1. Si substituting for one Rh atom 2.2 Å beneath the stepped Rh(211) surface: r²SCAN+rVV10 on rescaled rev-vdW-DF2 geometries (remark: the same calculation in rev-vdW-DF2 missed its lab check on pure metals; the slab may have a lower magnetic state) Si-for-Rh substitution energy vs. solid silicon and rhodium -1.74 eV, E_seg (vs. equivalent site 4.5 Å deep, negative when this site is preferred) -0.53 eV